Computed values

[r2SCAN+rVV10] ScNi2P2 in I4/mmm, (100) surface plane, 7.4 Å film: average DOS within approximately ±0.2 eV of the Fermi level = 0.487 states/eV per atom
[DFT (PBEsol)] Nb2Mn3Rh in P63/mmc, neutral Mn vacancy defect, 36-atom cell: average DOS within approximately ±0.4 eV of the Fermi level = 1.156 states/eV per atom
[vdW-DF3-opt2] TaMoS4 in Pmma, 2D sheet, 1 layer (remark: doubtful: it includes the strain energy of another functional's geometry): E_f = -1.0 eV atom⁻¹
[SevenNet-0 (machine-learned potential)] HfZrTi2Si8 in Pm, neutral Si vacancy defect (site 6 of 8), 24-atom cell, from the pure elements: defect formation enthalpy ΔH_f = 1.0 eV
[TM] Y6SiS5 in C2/m: average DOS within approximately ±0.4 eV of the Fermi level = 0.381 states/eV per atom
[BEEF-vdW] TaW4Mo4, (100) thin film, about 10 Å thick (on the ordered crystal's own axes), with Nb for the outermost Mo: average DOS within approximately ±0.2 eV of the Fermi level = 0.756 states/eV per atom
[AM05] Nb2WGe6 in C222: calculated band-gap energy = 0.0 eV
[DFT (r2SCAN)] BaCa4Te3Se2 in Cm (remark: doubtful): electron effective mass = 0.39 m_e
[hybrid DFT (HSE06)] W2RuCuAl4 in Pmm2: average DOS within approximately ±0.4 eV of the Fermi level = 0.362 states/eV per atom
[DFT-LDA] Cs2ScCoBr6 in P-3m1, (10-10) surface, 6.6 Å film: net magnetic moment μ = 0.2 μB/atom
[AM05] WCr4Al in F-43m: average DOS within approximately ±0.4 eV of the Fermi level = 0.703 states/eV per atom
[hybrid DFT (HSE06)] PbSnSe2 in R-3m, (11-20) surface plane, 10.6 Å film: calculated band-gap energy = 0.0 eV